* clean amorphous InGaZnO4 surface, surface Zn atom (bonded to 3 O, and to F of the adsorbate; 1.6 Å below the adsorbate-free surface's top heavy atom) beside reacted NF3 (split into NO (with O from the slab, on O), F (on In and Zn) and 2 × F (on Ga)), adsorbate coverage of 0.86 per nm²: PBEsol ΔSCF on r2SCAN+rVV10 geometries (remark: its lab check passed, but had no case like this; one small patch, and a learned potential made the glass; other products may be lower) core-level Zn 2p3/2 binding-energy shift (relative to the substrate's own line) 0.88 eV